First-principles data

1. (2×1)-reconstructed Si(100) carrying one H on every dimer atom, etch step H2O2(g) → H2O (near the surface, with no covalent bond to it) + O (on its neighbour Si), with the surface's Si-Si parted (the first reaction of H2O2 near the C-Si dimer bond of (*Si)2(*SiH)CH; C in place of the reacting Si atom), 1.18 nm² cell: r2SCAN+rVV10 O-O distance at the transition state (a bond that the reaction breaks) 1.72 Å, lower bound on the transition state's imaginary frequency 592 cm-1
2. a single Ru adatom on Mo(110) with Ta in a quarter of its top layer: DFT (PBEsol) (remark: not checked against measurements; the added element's arrangement is assumed) hopping diffusion barrier in the easiest direction 0.909 eV
3. Cl_i defect in amorphous In-Ga-Zn oxide, cation ratio In:Ga:Zn = 1:3:2, at a site where it rests at charge -1 as a chloride ion, with Cl bonded to Ga at 2.39 Å, Zn at 2.49 Å, Zn at 2.64 Å, Fermi level at the conduction band minimum, against ½Cl2: r2SCAN meta-GGA (remark: a learned potential made the glass; not checked against measurements; one site in one model) formation energy (charge -1) -1.18 eV
4. a Si dangling bond (backed by three Si) near the interface of HfO2/SiO2 on Si(001), 0.4 Å into the Si from interface 1, the upper (001) face of Si against SiO2, total charge 0, reaction: Si-H → bare Si + H in a nearby bond: r2SCAN meta-GGA (remark: one path at one site in one model; the same calculation in HSE06 missed its lab check) forward barrier 2.42 eV
5. As substituting for Si at the (131) twin boundary in C54 TiSi2, substituting on the most compressed Si site, one solute atom per 0.73 nm², with a the shortest axis and c the longest: r2SCAN meta-GGA (remark: not checked against measurements) segregation energy from a substitutional site in bulk TiSi2 (negative if bound) 0.15 eV
6. HfO2 (polar orthorhombic Pca2₁) doped with Cr on 12.5% of the cation sublattice and charge-balanced by vacancies on 3.12% of O sites, stress-free, one quasi-random Hf28Cr4O62 cell: r2SCAN+rVV10 mean static permittivity (at fixed strain) 20.7, static permittivity along the long axis a (at fixed strain) 19.0, static permittivity along b (at fixed strain) 21.0, static permittivity along the polar axis c (at fixed strain) 22.2
7. gaseous SiF4, name: silicon tetrafluoride: r2SCAN-D4//ωB97X-D3(BJ) (remark: this method's mean absolute error is over its lab check's limit; the ion is at best metastable) adiabatic electron affinity -0.21 eV
8. fluorine-on-oxygen substitutional defect in In2O3 (amorphous), at an O site originally bonded to In at 2.05 Å, In at 2.11 Å, In at 2.20 Å, In at 2.23 Å: HSE06 (relaxed in HSE06) (remark: a learned potential made the glass; not checked against measurements; one site in one model) reaction energy of filling the O vacancy (negative if favourable) (from ½F2, charge 0 when empty and +1 when filled, Fermi level at the conduction band minimum) -4.74 eV, reaction energy of filling the O vacancy (negative if favourable) (from ½F2, charge +2 when empty and +1 when filled, Fermi level at the conduction band minimum) -4.56 eV
9. CHNH(ads) on Al3Sc(111) with Al/Sc termination: r2SCAN+rVV10//rev-vdW-DF2 (remark: the same calculation in rev-vdW-DF2 missed its lab check) formation energy (against CH4(g), NH3(g) and H2(g)) 1.03 eV
10. gaseous MoI3⁺, triplet, cation of: molybdenum triiodide: PBE0-D3(BJ)//ωB97X-D3(BJ) (remark: the singlet is spin-contaminated, so the true gap may differ much) electronic energy of the singlet relative to the triplet 0.30 eV
11. Ge(111) with a monolayer of H (one on each outermost Ge atom), etch step (*Ge)SiHF2 + HCl(g) → *GeH + SiHClF2(g) (HCl breaking the last Si-Ge back bond), 1.25 nm² cell: r2SCAN+rVV10 length of the new Ge-H bond in the product 1.54 Å
12. HfO2(-111) (monoclinic, hydroxylated, terminal OH 2.3/nm², bridging OH 2.3/nm²), band of the rock of CH3 bonded to Si (the highest in wavenumber of 3 such; 3 modes per cell) at the reacting site after the step O-H* + SiMe3Cl → O-SiMe3* + HCl, 1.3 nm² cell: DFT (PBEsol) (remark: not checked against measurements; the product may have lower forms) infrared intensity (per cell, field normal to the surface) 17 km/mol